crystal & symmetry & system & theory & remark & result \\
\hline
carbon (C) & No. 227 & substitutional palladium, net charge +2 e & r2SCAN meta-GGA & - & diagonal element of the isotropic on-site force-constant matrix of Pd 39.6 eV/Å² \\
4H-SiC & P63mc & Pd on C's site, 4H polytype, hexagonal (h) C site, charge +2 & HSE06 hybrid DFT & from a small supercell, whose images affect the defect strongly & minimum principal value of the onsite force-constant tensor Φ$_{ii}$ of the palladium atom 16.5 eV/Å²; on-site force constant of Pd along the intermediate principal axis 16.5 eV/Å²; largest eigenvalue of the on-site force-constant matrix of Pd 17.8 eV/Å² \\